{"compound": "LaPdAs(10-12) surface", "space_group": "#194", "system": "terminated by PdAs over 2 La", "method": "r2SCAN", "E_surf [J/m^2]": 0.99}
{"compound": "MgHf2O5", "space_group": "Cmcm", "system": "(001) surface, ending in half a plane of MgO over O", "method": "r2SCAN", "E_surf [J/m^2]": 1.24}
{"compound": "NiBi2(100) surface", "space_group": "#12", "system": "terminated by Bi over Bi and Ni", "method": "r2SCAN", "E_surf [J/m^2]": 0.18}
{"compound": "C11H16NO5P(001) surface", "space_group": "#4", "system": "terminated by H over H and 2 C", "method": "r2SCAN+rVV10", "E_surf [J/m^2]": 0.09}
{"compound": "HfTi2O(021) surface", "space_group": "#65", "system": "terminated by Ti over HfO", "method": "r2SCAN", "E_surf [J/m^2]": 2.12}
{"compound": "ordered AlSb0.75As0.25(100) surface", "space_group": "#215", "system": "terminated by a half-occupied layer of Sb over 2 Al", "method": "r2SCAN+rVV10", "E_surf [J/m^2]": 1.02}
{"compound": "C6H8Cl2O4Pb2(011) surface", "space_group": "#14", "system": "terminated by Cl over Cl, a half-occupied layer of Pb, H, HO, H5O, C, PbH, C3O, C, CO and Cl", "method": "r2SCAN+rVV10", "E_surf [J/m^2]": 0.36}
{"compound": "Ti2Se9(10-1) surface", "space_group": "#2", "system": "terminated by Se over Se and Se", "method": "r2SCAN+rVV10", "E_surf [J/m^2]": 0.17}
{"compound": "Na2ZnCl4", "space_group": "Pnma", "system": "(110) surface, ending in 2 Cl over ZnCl", "method": "r2SCAN", "E_surf [J/m^2]": 0.30}
{"compound": "Y2WO6(011) surface", "space_group": "#19", "system": "terminated by a half-occupied layer of O over O", "method": "r2SCAN", "E_surf [J/m^2]": 1.31}
{"compound": "Sr2PdO3(001) surface", "space_group": "#71", "system": "terminated by O over Sr", "method": "r2SCAN", "E_surf [J/m^2]": 0.73}
{"compound": "KCuUS3(011) surface", "space_group": "#63", "system": "terminated by Cu over 2 S", "method": "r2SCAN", "E_surf [J/m^2]": 0.44}
{"compound": "Tb3Cu3Sb4(110) surface", "space_group": "#220", "system": "terminated by a half-occupied layer of TbCu over Sb", "method": "r2SCAN", "E_surf [J/m^2]": 1.10}
{"compound": "PBr7(111) surface", "space_group": "#62", "system": "terminated by Br over Br and 2 Br", "method": "r2SCAN+rVV10", "E_surf [J/m^2]": 0.17}
{"compound": "Pd5Te", "space_group": "C2/m", "system": "(010) surface, ending in Pd5Te over Pd5Te", "method": "r2SCAN", "E_surf [J/m^2]": 1.10}
{"compound": "IrTe2(20-1) surface", "space_group": "#12", "system": "terminated by Te over Te and Ir", "method": "r2SCAN", "E_surf [J/m^2]": 0.53}
{"compound": "Rb2CrF5(001) surface", "space_group": "#62", "system": "terminated by Rb over F", "method": "r2SCAN+U", "E_surf [J/m^2]": 0.21}
{"compound": "Ni2HfGa(100) surface", "space_group": "#225", "system": "terminated by a half-occupied layer of Ni over HfGa", "method": "r2SCAN", "E_surf [J/m^2]": 2.30}
{"compound": "Ca2CuZn2P3", "space_group": "P63/mmc", "system": "(0001) surface, ending in Zn over P", "method": "r2SCAN", "E_surf [J/m^2]": 0.58}
{"compound": "TiCu3(010) surface", "space_group": "#59", "system": "terminated by a half-occupied layer of Cu over TiCu", "method": "r2SCAN", "E_surf [J/m^2]": 2.08}
{"compound": "Ti5MoC6(131) surface", "space_group": "#12", "system": "terminated by Ti5MoC6 over Ti5MoC6", "method": "r2SCAN", "E_surf [J/m^2]": 1.58}
{"compound": "Dy5S7", "space_group": "C2/m", "system": "(101) surface, ending in S over S, S and Dy", "method": "r2SCAN", "E_surf [J/m^2]": 0.72}
{"compound": "K2Na(NH2)3", "space_group": "P42/m", "system": "(112) surface, ending in 2 H (out of NH4) over half a plane of K, NH2 (out of NH4) and N", "method": "r2SCAN", "E_surf [J/m^2]": 0.20}
{"compound": "CuNbO3(110) surface", "space_group": "#12", "system": "terminated by O over O and Cu", "method": "r2SCAN", "E_surf [J/m^2]": 0.63}